An O atom (bonded to 4 Zn at 1.93 to 2.12 Å) in non-crystalline InGaZnO₄ (defect-free, melt-quenched sample 8) was studied in DFT-r2SCAN (remark: such values missed their lab check; a learned potential made the glass), where its ¹⁷O C_Q equals 3.42 MHz and its asymmetry parameter of the nuclear quadrupole interaction equals 0.23. Within r²SCAN-D4//ωB97X-D3(BJ), an intermediate of the gas-phase oxidative addition NbCp(CO)3 + H2 → NbH2Cp(CO)3 (spin multiplicity 1, containing both the breaking and the forming bonds) (remark: not checked against measurements) is found to have an enthalpy relative to the separated reactants at 298 K of -79.4 kJ/mol. Within RPBE on r²SCAN geometries, an added Ta atom in a-TaC (relaxed from the largest voids, site-averaged) (remark: the same calculation in r2SCAN missed its lab check; a learned potential made the glass; the glass settled further at some sites; some hops don't start from their lowest state; single hops understate the barrier to diffusion) is found to have an energy barrier of the most facile single hop of 1.62 eV and an E_sol at the saddle point of the easiest hop, referenced to bulk Ta of 0.81 eV. Within r²SCAN+rVV10, the reaction Si-N + HF → Si-F + H-N of one molecule with one Si-N bond in amorphous Si4O5N2 (at one 1.73 Å bond picked as typical, with the attacked Si bonded to 2 O and 2 N, and the leaving N to 3 Si at angles of 107° and 129° to the bond, before the molecule comes) (remark: a learned potential made the glass) is found to have a Bader atomic charge Q of the attacked silicon centre of 3.18 e and a Bader effective charge of the departing N atom of -2.31 e. Within r²SCAN+SOC + Boltzmann transport, MgCu4In [F-43m] (remark: the same calculation in r2SCAN missed its lab check) is found to have a phonon-limited electron mean free path at 295 K, calculated as ρλ divided by the phonon-limited resistivity of 9.73 nm and a current-weighted average mean free path of electrons at 295 K of 11.0 nm. Within r²SCAN+rVV10, pyridine adsorbed on Si(111), with one CH3 on each top Si atom (non-dissociative adsorption, θ = 0.87 nm⁻²) (remark: not checked against measurements) is found to have an E_ads (negative for stable adsorption) of -0.34 eV. layered hexagonal (held flat) AlN with Zn on 12.5% of the cation sites and Mo on 4.17% of the cation sites (stress-free, one quasi-random Al40Zn6Mo2N48 cell) was studied in DFT-r2SCAN (remark: not checked against measurements; a structure has almost no gap, so the k-mesh may be too coarse), where its ΔE relative to wurtzite equals 198.7 meV per formula unit. Within ωB97M-V//ωB97X-D3(BJ), the gas-phase ion-pair formation e⁻ + MoCp(NO) → MoCp⁺ + NO⁻ + e⁻ (remark: not checked against measurements; a ground state's spin is unsure; spin-contaminated) is found to have a minimum energy thermochemically required for the reaction at 0 K of 8.76 eV. TS3 for Si–N cleavage in Si(NH₂)₂F-NHSiH₃ (Si3N4 cluster model) by NH₂O⁻ in water (3 further explicit waters, etchant at 1 mol/L, associative path; at this point: Si-O forms) was studied in ωB97M-V/SMD//B3LYP-D4, where its bond order (Wiberg) of the Si–N linkage to the departing fragment equals 0.68, its partial charge on the central Si from IAO population analysis equals 1.78 e, its leaving N atom charge (IAO) equals -1.20 e and its Si-O Wiberg bond order (forming bond) equals 0.13. Within optB88-vdW//rev-vdW-DF2, the reaction Co(acac)2(g) + 11 H2(g) → Co(s) + 2 CH3CHCH2(g) + 4 CH4(g) + 4 H2O(g) (acac: acetylacetonate) (remark: this method missed its lab check, putting depositions too far uphill) is found to have an electronic reaction energy ΔE_r of -5.36 eV, a free energy change of the reaction at 200 °C, 1 bar of each gas of -3.65 eV, a free energy change of the reaction at 300 °C, 1 bar of each gas of -3.62 eV and a free energy change of the reaction at 400 °C, 1 bar of each gas of -3.55 eV. Within LAK, tetragonal LuNi₂Ge₂ [I4/mmm] (remark: not checked against measurements) is found to have a ρ₀λ product along a (constant mean free path approximation) of 12.2 ×10⁻¹⁶ Ω m², a ρ₀λ product along c (constant mean free path approximation) of 8.55 ×10⁻¹⁶ Ω m² and a product of bulk resistivity and electron mean free path, averaged over current directions, with constant mean free path of 10.7 ×10⁻¹⁶ Ω m². Within r²SCAN+rVV10, a surface Hf atom (bonded to 5 O and N, and to Cl of the adsorbate; 1.2 Å below the adsorbate-free surface's top heavy atom) beside reacted SiMe3Cl (split into C3H9Si (on N) and Cl (on Hf)) on aminated monoclinic HfO2(001), with 3.8 bridging NH2 and 3.8 bridging OH per nm² (coverage 0.95 per nm²) (remark: the surface is metastable, as it has a lower form; other products may be lower) is found to have a Hf-O bond length (min) of 1.98 Å, a maximum bond distance r_max(Hf–O) of 2.31 Å, a r(Hf-N) of 2.22 Å and a Hf(surface)-Cl(adsorbate) bond distance of 2.61 Å.